crystal	symmetry	case	method	remark	result
HfZrTi₂As₂	I4mm	-	DFT (r2SCAN)	-	G 77.6 GPa; modulus of elasticity 198 GPa; ν 0.28; crystal density 8.16 g/cm3; inverse volume compressibility 148 GPa; universal anisotropy 0.62
La₆RhIr₃	P2₁/m	-	DFT (r2SCAN)	-	per-atom electron population of the occupied La(5d) states 2.1; lanthanum 5d band centre (filled states only, Fermi level at zero) -2.33 eV; per-atom electron population of the occupied La(4f) states 0.2; lanthanum 4f band centre (filled states only, Fermi level at zero) -2.22 eV; per-atom electron population of the occupied Rh(4d) states 8.4; rhodium 4d band centre (filled states only, Fermi level at zero) -2.09 eV
Ba₆Sb₃O₂	I4/mmm	-	r2SCAN+rVV10	-	Vzz at the O nucleus -0.15 ×10²¹ V/m²; EFG asymmetry parameter η at the O site 0.00; O quadrupolar coupling magnitude 0.093 MHz; maximum oxygen nuclear quadrupole resonance (NQR) frequency 0.028 MHz
Y₃Ru₈B₆	Fmmm	Mössbauer hyperfine parameters of 99Ru	DFT (r2SCAN)	-	mean isomer shift δ with respect to metallic ruthenium -0.12 mm/s
SrSn(PO₄)₂	P-3	-	DFT (r2SCAN)	-	Vzz at the P nucleus -3.18 ×10²¹ V/m²; EFG asymmetry parameter η at the P site 0.00
Hf₃TeBr₇	Cm	-	r2SCAN+rVV10	-	average QTAIM atomic volume of Hf 14.7 Å³; average QTAIM atomic volume of Te 39.8 Å³; average QTAIM atomic volume of Br 34.6 Å³
Fe₃Rh₄Ge	P4/mmm	-	DFT (r2SCAN)	-	real part ε1 of the complex permittivity for 633 nm light 1.3; imaginary part of the dielectric function at 633 nm 36
La2MnAgC	P4/mmm	-	DFT (r2SCAN)	-	average Bader charge of La 1.44 e; average Bader charge of Mn 0.26 e; average Bader charge of Ag -1.27 e; average Bader charge of C -1.87 e
Mg(HSeO₃)₂	P2₁/c	-	DFT (r2SCAN)	-	slope of Eg versus pressure -32.5 meV/GPa; computed band-gap deformation potential dE_g/d ln V 1.35 eV; computed volume deformation potential of the minimum direct band gap 1.40 eV; inverse volume compressibility 41.6 GPa
Y₆NiRh	Pmc2₁	-	DFT (r2SCAN)	-	d ln M/d ln V 0.81; inverse volume compressibility 54.1 GPa
CuAuTe₂	I-42d	-	r2SCAN+rVV10	-	average Bader charge of Cu 0.18 e; average Bader charge of Au -0.26 e; average Bader charge of Te 0.04 e
T′-Sm₂CuO₄	I4/mmm	-	DFT (r2SCAN)	4f levels left out; 4f moments left out	slope of Eg versus pressure 2.1 meV/GPa; computed band-gap deformation potential dE_g/d ln V -0.33 eV; computed volume deformation potential of the minimum direct band gap -0.38 eV; d ln M/d ln V 0.15; inverse volume compressibility 153 GPa